monoclinic ordered W₀.₇₅Mo₀.₂₅SSe in #8 / GFN1-xTB (tight binding) / hole mass (harmonic mean over directions) 0.767 m_e
rhombohedral Zn₇S₄Se₃ in #160 / PBEsol / hole mass (harmonic mean over directions) 0.365 m_e
3R-MoSSe in #160, +2% (0001) biaxial strain, out-of-plane dimension fixed / GFN1-xTB (tight binding) (remark: doubtful: it relaxed to a cell whose proportions differ from the given one's by over 8%) / hole mass (harmonic mean over directions) 1.195 m_e / energy relative to the unstrained cell 7.924 meV/atom / mean in-plane stress, positive in tension 3.256 GPa
rhombohedral ScZnInO₄ in #160 / LDA / hole mass (harmonic mean over directions) 1.935 m_e
cubic KLaTi₂O₆ in #225 / PBEsol+U (remark: doubtful) / hole mass (harmonic mean over directions) 1.205 m_e
rock-salt zinc(II) oxide, under biaxial strain of -1.6% in the (001) plane / RPBE (remark: doubtful) / hole mass (harmonic mean over directions) 0.781 m_e [observed: unstrained ZnO (wurtzite, P63mc): hole mass = 0.59 m_e (single value)]
trigonal TiSiC₂ in #156, P = 6 GPa / PBE (remark: doubtful) / hole mass (harmonic mean over directions) 0.710 m_e
rhombohedral ordered Al₁.₅Ga₀.₅O₃ in #146 / PBEsol (remark: doubtful) / hole mass (harmonic mean over directions) 1.737 m_e
Na2TaNbO6 in R3, -0.75% biaxial strain in the (0001) plane / PBE (remark: doubtful) / hole mass (harmonic mean over directions) 2.468 m_e
1T-hafnium disulphide / LDA (VWN) / hole mass (harmonic mean over directions) 0.720 m_e
monoclinic ordered W₀.₅Mo₀.₅O₃ in #6, under biaxial strain of -2% in the (001) plane / rev-vdW-DF2 (remark: doubtful) / hole mass (harmonic mean over directions) 1.681 m_e / energy relative to the unstrained cell 10.51 meV/atom
trigonal InSbCl₃I₃ in #143, constrained to the BiSbCl₃I₃ lattice / r2SCAN+D3(BJ) (remark: doubtful) / hole mass (harmonic mean over directions) 2.315 m_e
rhombohedral Li₈TiO₆ in #148 / PBE / hole mass (harmonic mean over directions) 1.228 m_e
trigonal ordered Sn₀.₅Si₀.₅C in #156 / GLLB-SC / hole mass (harmonic mean over directions) 0.412 m_e
rhombohedral GaAl₆N₇ in #160, under biaxial strain of -3% in the (0001) plane / r2SCAN+D3(BJ) / hole mass (harmonic mean over directions) 0.707 m_e
trigonal ordered W₀.₂₅Mo₀.₇₅S₀.₇₅Se₁.₂₅ in #156 / GLLB-SC / hole mass (harmonic mean over directions) 0.988 m_e